First-principles data

compound & space group & system & functional & remark & result \\
\hline
bare (111)-oriented copper surface & - & ordered monolayer of the alcohol C10H5F17O (R-OH → RO* + ½ H2, R = 1H,1H,2H,2H-perfluorodecyl), Γ = 3.04 molecules nm⁻², 1/cell & optB88-vdW on rev-vdW-DF2 geometries & not checked against measurements & monolayer formation energy per molecule from the uncoated substrate and the vapor (negative values favorable) -1.44 eV \\
Zr$_4$Al$_3$ & P6/mmm & vacancies created by randomly removing Zr atoms, 11% of Zr sites or 6.2 defects per 100 total sites, initial magnetic moments parallel, no phonons, isotropic average & LDA + Kubo-Greenwood on PBEsol geometries & many defects may have changed form on relaxing; relaxed without spin & residual resistivity ρ_↑ of the spin channel parallel to the initial magnetic moments 240 μΩ cm; residual electrical resistivity of the down-spin subband alone (initial moments taken as spin up) 240 μΩ cm \\
alpha-gallium(III) nitride & - & Cd-Ca pair ($\mathrm{Cd_{Ga}}$–$\mathrm{Ca_{Ga}}$), M$_{tot}$ = 0 μ_B at q = 0, M$_{tot}$ = 1 μ_B at q = -1 & DD-r2SCAN & the spin is unsure; may be a broken-symmetry spin state; such values missed their lab check & 1D effective phonon energy ħΩ, charge 0, 0/-1 CCD 30 meV; structural relaxation energy of the q = -1 state from the atomic positions of the q = 0 state 0.67 eV; mean number of phonons emitted (Huang–Rhys factor) on relaxing in charge state -1 from the charge 0 geometry 18; 1D effective phonon energy ħΩ, charge -1, 0/-1 CCD 33 meV; PL FWHM (0 K, electron capture, initial charge 0) 0.41 eV \\
amorphous multicomponent oxide with In, Ga and Zn cations in a mole ratio of 1:4:1 & - & Ga atom (bonded to 5 O; 2.45 Å from the defect) at interstitial H (charge -1; as a hydroxyl; nearest metals Ga at 2.4 Å, Ga at 2.5 Å, In at 2.5 Å, Ga at 3.3 Å and Ga at 3.5 Å) & r2SCAN & such values missed their lab check; a learned potential made the glass; the structure isn't a minimum in HSE06; metals trap two of the electrons, and in HSE06 such forms are almost never as stable as charge +1; includes a lasting rearrangement of the glass & ⁷¹Ga quadrupolar coupling constant C_Q 16.4 MHz; electric-field-gradient (EFG) asymmetry η 0.68 \\
amorphous ternary oxide containing indium and gallium in a mole ratio of 3 to 1 & - & Ga atom (bonded to 5 O at 1.84 to 2.25 Å), pristine, quenched model 8 & HSE06 on r2SCAN geometries & such values missed their lab check; a learned potential made the glass & ⁷¹Ga quadrupolar coupling constant C_Q -22.1 MHz \\
amorphous multicomponent oxide with In, Ga and Zn cations in a mole ratio of 3:1:2 & - & O atom (bonded to 1 In, 1 Ga and 1 Zn; to 1 In, 1 Ga and 2 Zn without the defect; 2.85 Å from the defect) at an O vacancy holding one H (charge -1; as H on metal; the missing O was bonded to 1 In and 2 Zn; nearest metals Zn at 1.8 Å, Zn at 2.0 Å, In at 2.1 Å, In at 3.3 Å and Ga at 3.4 Å) & r2SCAN & not checked against measurements; a learned potential made the glass; it may ionize in a larger cell; metals trap two of the electrons, and in HSE06 such forms are almost never as stable as charge +1; without the cell's charged background, about 0.2 eV higher per unit of positive charge; with the core hole its sign may differ & initial-state O 1s core-level shift (CLS) from the mean O binding energy in the defect-free film 0.32 eV; change in the atom's initial-state O 1s binding energy on introducing the defect 0.18 eV \\
amorphous ternary oxide containing gallium and zinc in a mole ratio of 1 to 2 & - & Zn atom (bonded to 4 O at 1.94 to 2.12 Å), pristine, quenched model 3 & r2SCAN & such values missed their lab check; a learned potential made the glass & zinc-67 quadrupolar coupling C_Q 13.3 MHz; electric-field-gradient (EFG) asymmetry η 0.53 \\
B1 magnesia & - & Sc-N pair ($\mathrm{Sc_{Mg}}$–$\mathrm{N_{O}}$), charge 0, atom: Sc with 1 N at 2.00 Å and 5 O at 2.14 to 2.22 Å, part of the defect & r2SCAN & - & QTAIM atomic charge of Sc in the ground state 1.93 e \\
amorphous In-Ga oxide (In:Ga = 1:1) & - & Ga atom (bonded to 4 O at 1.83 to 1.88 Å) (the higher in coupling of 2 such), defect-free, quenched sample 6 & r2SCAN & such values missed their lab check; a learned potential made the glass & ⁷¹Ga quadrupolar coupling constant C_Q 26.3 MHz; electric-field-gradient (EFG) asymmetry η 0.59 \\
Si(110), with one H on each top Si atom, then modified (added HCl: 4.8 per nm²) & - & recoil ejection of SiHCl2 from the surface, kick along the outward normal to the group SiHCl2 as a whole, which has 1 Si-Si bond to the surface and whose Si lies 1.91 Å below the highest atom, 1.25 nm² cell at 0 K & r2SCAN & this method missed its lab check on differences between elements' cohesive energies & single-point removal energy of neutral SiHCl$_2$ with no geometry optimization 2.88 eV \\
hfac⁺ (rearranged) + Ni(OH) + 2 e⁻ dissociative-ionization channel of e⁻ + Ni(OH)(hfac) in the gas phase & - & hfac: hexafluoroacetylacetonato & ωB97M-V//ωB97X-D3(BJ) & not checked against measurements & reaction threshold energy from thermochemistry at 0 K 14.31 eV \\
gas-phase reaction between IrH(PF$_3$)$_4$ and CH$_3$ yielding Ir(PF$_3$)$_4$ and CH$_4$ by abstraction & - & - & ωB97M-V//ωB97X-D3(BJ) & this method missed its lab check on activation energies; strong spin-orbit coupling is left out & ΔH‡ (298 K, doublet path, vs. separated reactants) -0.2 kJ/mol \\